DFT results

| Crystal | System | Functional | Remark | Potential energy relative to the slab at rest and the projectile at infinity [eV] |
|---|---|---|---|---|
| Si(100)-(2×1) with Cl-saturated dimers (1 Cl on each dimer Si) | one impact of a neutral 25 eV H atom, incident along the normal, on a line that passes 1.91 Å from Si 1.2 Å below the top and 0.14 Å from Si 2.5 Å below the top, slab at 0 K, at the moment of the greatest force on the projectile | RPBE on r2SCAN geometries | not checked against measurements; the pseudopotentials make the closest collision's repulsion too low; one trajectory, not a mean | 23.28 |
| clean W(100) | one impact of a neutral 8 eV He atom, incident along the normal, on a line that passes 0.70 Å from W at the top and 1.64 Å from W 1.5 Å below the top, slab at 0 K, at the moment of the greatest force on the projectile | r2SCAN | not checked against measurements; one trajectory, not a mean | 5.95 |
| clean Pt(111) | one impact of a neutral 4 eV Xe atom, 45° off-normal incidence, aimed along a line 1.53 Å from one top-layer Pt atom and 1.54 Å from another, substrate temperature 0 K, at the instant of maximum force on the projectile | PBEsol on r2SCAN geometries | not checked against measurements; one trajectory, not a mean | 1.12 |
| fluorinated monoclinic HfO2(-111), with 18.3 F per nm² | one impact of a neutral 15 eV Ar atom, incident along the normal, aimed at a point 0.1 Å from the middle of the widest gap between the top atoms, on a line that passes 1.73 Å from F 1.0 Å above the top and 1.85 Å from F 0.3 Å above the top, slab at 0 K, at the moment of the greatest force on the projectile | RPBE on r2SCAN geometries | not checked against measurements; one trajectory, not a mean | 11.81 |